Calculated properties

With harmonic transition-state theory on RPBE//rev-vdW-DF2, we obtain for the reaction Mo((CH3)3CN)Cl* → Mo((CH3)3CN)* + Cl* on Mo(110) (remark: a bond is so stretched that an adsorbate may be little more than its pieces; a ligand is bound by another atom than usual) a log10 of the site-normalized backward rate constant in s⁻¹ at unit coverages, 300 °C of 7.6.
Calculations on the reaction MoO₂Br₂* + SiCl₃* → MoO₂Br* + SiBrCl₃* on the Si-terminated tetragonal MoSi₂(112) surface with harmonic transition-state theory on r2SCAN+rVV10//rev-vdW-DF2 (remark: the same calculation in rev-vdW-DF2 missed its lab check on barriers; the surface itself rearranges; further bonds break past the saddle) yield a log10 of the site-normalized backward rate constant in s⁻¹ at unit coverages, 300 °C of 7.1.
With harmonic transition-state theory on RPBE//rev-vdW-DF2, we obtain for the reaction Al(CH3)3* + RuOF4* → Al(CH3)3F* + RuOF3* on Ru(0001) (remark: a bond is so stretched that an adsorbate may be little more than its pieces; a pose with a barely broken bond is lower; only an estimate, as no saddle converged) a log10 of the site-normalized backward rate constant in s⁻¹ at unit coverages, 300 °C of -5.1.